Computed values

r2SCAN+SOC predicts that the (100) surface of RuCu5 (space group C2/m) (7.7 Å film) (remark: doubtful: it includes the strain energy of another functional's geometry) has a surface energy per unit area of 1.80 J/m².

DFT-LDA predicts that the (10-10) surface of Ag2BaGa4Pd (space group R-3m) (3.8 Å film) has a work function φ of 3.82 eV.

HISS predicts that a neutral Zn vacancy defect in AlCuPdZn (space group P4mm) (32-atom cell) has a DOS within ~0.4 eV of E_F of 0.223 states/eV per atom.

SevenNet-l3i5 (machine-learned potential) gives a neutral Zr vacancy defect in a sheet of ClZr (36-atom cell, Zr-rich) a formation enthalpy of 1.90 eV.

rVV10 gives a 2D sheet of CaI6Sr2 (space group C2/m) (1 layer) an electron affinity χ of 2.96 eV.

HSE06 hybrid DFT gives Ag2Cu (space group P4/mmm) a DOS within ~0.4 eV of E_F of 0.221 states/eV per atom.

HSEsol predicts that the (1 1 0) surface of FMg2N (space group I4_1/amd) (8.9 Å film) has a calculated smallest direct gap of 1.917 eV.

PET-OMat-S (machine-learned potential) predicts that a Ga substitutional on Al (site 3 of 3) in Al3HfNi4 (space group P4/mmm) (1 in 12) has a substitution energy of 0.57 eV.

DFT-LDA predicts that RhPtGe (space group F-43m) has a DOS within ~0.2 eV of E_F of 0.369 states/eV per atom and a mean carrier speed at the Fermi energy of 7.912 10⁵ m/s.

HSE06 hybrid DFT gives AgCo3Nb2 (space group Ama2) a DOS within ~0.4 eV of E_F of 0.654 states/eV per atom.

DFT (PBEsol) gives neutral interstitial F in CdF6MgRb2 (space group Fm-3m) (30-atom cell) a total magnetic moment per cell of 1 μ_B and a maximum atom-resolved spin moment of 0.432 μ_B.

DFT-LDA predicts that Be3HgTe4 (space group P-43m) has a direction-averaged hole mass m_h (harmonic mean) of 0.249 m₀.

rev-vdW-DF2 predicts that MgP4V6 (space group P-6m2) has a DOS within ~0.4 eV of E_F of 0.842 states/eV per atom.

r2SCAN meta-GGA gives the (0 0 1) surface of AuInTe2 (space group I-42m) (20.7 Å film) an electron affinity χ of 4.22 eV.

MS-B86bl gives the (10-10) surface of Al6FeGa2 (space group P-62m) (18.2 Å film) (remark: doubtful: it includes the strain energy of another functional's geometry) a surface energy per unit area of 0.91 J/m².

r2SCAN+D3(BJ) gives a Te substitutional on S (site 3 of 3) in S5SeTa2W (space group Cm) (1 in 20) a DOS within ~0.4 eV of E_F of 0.493 states/eV per atom.